Ba2PdHg3Ga4 in P-4m2 / DFT-HSE06 / density of states within about 0.2 eV of the Fermi level: 0.352 states/eV per atom
FeGa in Pm-3m / DFT-PBEsol / density of states within about 0.2 eV of the Fermi level: 1.147 states/eV per atom / mean Fermi velocity: 2.778 10⁵ m/s / spin polarisation near the Fermi level: -73.73 % / shear modulus (Hill average): 91.81 GPa / Young's modulus (Hill average): 238.9 GPa / elastic constant C11: 267.1 GPa
rhombohedral MgHf2N in R3m, rhombohedral / DFT-PBEsol / density of states within about 0.2 eV of the Fermi level: 0.611 states/eV per atom / mean Fermi velocity: 3.519 10⁵ m/s / energy relative to the R-3m structure: 7.09 meV/atom
cubic Sc4GeTe3 in Pm-3m, cubic / LAK (remark: doubtful) / density of states within about 0.2 eV of the Fermi level: 0.484 states/eV per atom
tetragonal YSc2Pd3 in P4/mmm, tetragonal, P = 5 GPa / DFT (LDA) / density of states within about 0.2 eV of the Fermi level: 0.679 states/eV per atom
orthorhombic IrCuAl2 in Cmme, orthorhombic, P = 3 GPa / DFT-PBEsol / density of states within about 0.2 eV of the Fermi level: 0.081 states/eV per atom
hexagonal In2SnC in P63/mmc, hexagonal / DFT-r2SCAN / density of states within about 0.2 eV of the Fermi level: 0.223 states/eV per atom
cubic Li2CdIn in F-43m, cubic / WC / density of states within about 0.2 eV of the Fermi level: 0.259 states/eV per atom / mean Fermi velocity: 10.88 10⁵ m/s
monoclinic Ti3NbFe in C2/m, monoclinic, P = 4 GPa / DFT-PBEsol / density of states within about 0.2 eV of the Fermi level: 1.001 states/eV per atom
tetragonal Ti2TaMoCu2 in P4mm, tetragonal / HSE12s / density of states within about 0.2 eV of the Fermi level: 0.632 states/eV per atom
tetragonal CeCoGeH in P4/nmm, tetragonal, -0.8% (110) biaxial strain / DFT-PBEsol (remark: doubtful: the average over energy may be far from the value at the Fermi level itself, and can even change the other way) / density of states within about 0.2 eV of the Fermi level: 1.246 states/eV per atom
orthorhombic TaZr3Co4 in Pmmm, orthorhombic / BEEF-vdW / density of states within about 0.2 eV of the Fermi level: 1.033 states/eV per atom / spin polarisation near the Fermi level: 9.84 % / largest spin moment on one atom: 1.042 μB
cubic CrFe3Te4 in P-43m, cubic, -3% (001) biaxial strain / v2-sregTM (remark: doubtful: the cells may be in different spin or electronic states, so their differences needn't come from the stated change) / density of states within about 0.2 eV of the Fermi level: 0.576 states/eV per atom / spin polarisation near the Fermi level: -29.62 % / largest spin moment on one atom: 2.342 μB
tetragonal PdAu2Zn5 in I4/mmm, tetragonal, P = 12 GPa / optB86b-vdW / density of states within about 0.2 eV of the Fermi level: 0.209 states/eV per atom
Lu4AsTe3 in Cmmm / r²SCAN+rVV10 / density of states within about 0.2 eV of the Fermi level: 0.359 states/eV per atom
tetragonal Gd2Li2In in P4/mbm, tetragonal / HSE12s / density of states within about 0.2 eV of the Fermi level: 0.492 states/eV per atom / spin polarisation near the Fermi level: -21.58 % / largest spin moment on one atom: 7.533 μB
cubic BaSrTiRuO6 in F-43m, cubic, uniaxial [111] strain of +4.5%, laterally clamped / DFT-r2SCAN / density of states within about 0.2 eV of the Fermi level: 0.230 states/eV per atom / spin polarisation near the Fermi level: -100 % / largest spin moment on one atom: 1.268 μB / energy relative to the unstrained cell: 23.55 meV/atom / uniaxial stress, positive in tension: 13.00 GPa
rhombohedral GeSi6C3 in R3m, rhombohedral / DFT-HSE06 / density of states within about 0.2 eV of the Fermi level: 0.143 states/eV per atom
monoclinic Au6In2Sn in C2/m, monoclinic / WC (remark: doubtful: it relaxed to a cell whose proportions differ from the given one's by over 8%) / density of states within about 0.2 eV of the Fermi level: 0.328 states/eV per atom
tetragonal Mg5Zr3 in I4/mmm, tetragonal / DFT-r2SCAN / density of states within about 0.2 eV of the Fermi level: 0.973 states/eV per atom
tetragonal SrCuSb2 in P4/nmm, tetragonal / DFT-PBEsol / density of states within about 0.2 eV of the Fermi level: 0.467 states/eV per atom
orthorhombic Nb4ReMo in Cmmm, orthorhombic, P = 4.5 GPa / DFT-PBEsol / density of states within about 0.2 eV of the Fermi level: 0.547 states/eV per atom
orthorhombic Sr3Zn2Sn2 in Immm, orthorhombic / BEEF-vdW / density of states within about 0.2 eV of the Fermi level: 0.494 states/eV per atom
orthorhombic BaRu2Ge2 in Fddd, orthorhombic / DFT-r2SCAN / density of states within about 0.2 eV of the Fermi level: 0.269 states/eV per atom